Computed values

Al5CuTi2 (P4/mmm); DFT (r2SCAN); formation energy: -0.44 eV per atom
TlPtBa5Ge (Fmmm); DFT-PBE; formation energy: -0.51 eV per atom
TaCs3Se4 (Pnma); hybrid DFT (HSE06); magnetic moment: 0.00 μB per atom
Mn4MgTe5 (P6_3/mmc); r²SCAN+rVV10; volume: 24.6 Å³ per atom
NaLu2AuO4 (R-3m); DD-RSH-CAM with spin-orbit coupling; calculated band gap: 4.33 eV
LaCaIO6 (P-31c); DFT-PBE; formation energy: -1.87 eV per atom
CrThN3 (P4mm); DFT (r2SCAN); formation energy: -1.06 eV per atom
InLa2Se4Cl (C2/m); r²SCAN+rVV10; formation energy: -1.89 eV per atom
NiMgF4 (Cmmm); r²SCAN+U; volume: 11.0 Å³ per atom
thortveitite-type V2Cd2O7; DFT (r2SCAN); magnetic moment: 0.00 μB per atom
Sn3MgCa5 (Imm2); DFT (r2SCAN); magnetic moment: 0.00 μB per atom
ZrZnAc2O6 (C2/m); hybrid DFT (HSE06); formation energy: -3.12 eV per atom
SnNbRh2 (I4/mmm); DFT-PBE; calculated band gap: 0.00 eV
GaRh3Mn3Si2 (P-62m); DFT-PBE; largest atomic moment: 3.50 μB; magnetisation: 1.02 T; size of the spin polarisation at Fermi level: 4 %; lead of parallel spins over the best other order: 0.0 meV per magnetic atom
Ta3Y2Rb3O12 (Cm); DFT (r2SCAN); density: 6.89 g/cm³; energy above competing phases: 52 meV/atom; cohesive energy: 6.49 eV/atom
GaNi2Y2 (Immm); DFT (r2SCAN); formation energy: -0.55 eV per atom
VMnMgTe3 (P-6m2), double counting: following, kelvin: 600; PBEsol+DMFT at 600 K, paramagnetic; gap of the paramagnet by DMFT: 0.7 eV; paramagnet's largest lasting local moment along one axis by DMFT: 4.8 μB; largest instantaneous local moment along one axis by DMFT: 4.79 μB
Sn2Pt2Ce (P4/nmm); DFT (r2SCAN) (remark: the magnetic order is undecided); magnetic moment: 0.00 μB per atom
zircon-type YbPO4; DFT (r2SCAN); calculated band gap: 0.76 eV
BeCO3 (P4_122); DFT (r2SCAN); electronic permittivity by r2SCAN: 2.40
MoF3 (R-3c); DFT (r2SCAN); bulk modulus: 21 GPa
PBrCl3I3 (P2_1/m); r²SCAN+D4; formation energy: -0.42 eV per atom
Zr3C2 (Fddd); DFT (r2SCAN); magnetic moment: 0.00 μB per atom
Cs2ScTa3O10 (Cm); DFT (r2SCAN); density: 6.42 g/cm³; cohesive energy: 6.66 eV/atom
La3SbO3F3 (R-3m); r²SCAN+D4; volume: 18.1 Å³ per atom
Ta3BN (Pnma); r²SCAN+rVV10; formation energy: -0.98 eV per atom
MnCs2F6 (Fm-3m); r²SCAN+U+rVV10; density: 4.21 g/cm³; vs measured: density 4.068 g/cm³ (K2PtCl6 type, X-ray density)
W5Ti3Zr4 (Amm2); DFT-PBE; volume: 18.7 Å³ per atom
In2Mg2CaN4 (P-3m1); DFT (r2SCAN); formation energy: -0.60 eV per atom
Pt5YbRb (P4/mmm); DFT (r2SCAN); density: 13.42 g/cm³; cohesive energy: 4.83 eV/atom; states at Fermi level: 1.12 per eV per atom
MnLaN2 (Pmmn); DFT (r2SCAN); formation energy: -1.15 eV per atom
Co3FeZr2 (R-3m); DFT (r2SCAN); calculated band gap: 0.00 eV